B3LYP run on GaAlN2 (space group Cm), Cm order with 44% unlike pairs (remark: doubtful: it includes the strain energy of another functional's geometry) finished: energy relative to the Cm order with 50% unlike pairs = 1.072 meV/atom
LDA run on AsIn3P2 (space group No. 8), ordered Cm structure with 39% unlike-atom pairs (remark: doubtful: it includes the strain energy of another functional's geometry) finished: energy relative to the Cm order with 50% unlike pairs = 1.474 meV/atom
r²SCAN+rVV10 run on W4S3Se5 (space group Cm), Cm order with 55% unlike pairs (remark: doubtful: it includes the strain energy of another functional's geometry) finished: energy relative to the Cm order with 50% unlike pairs = -0.571 meV/atom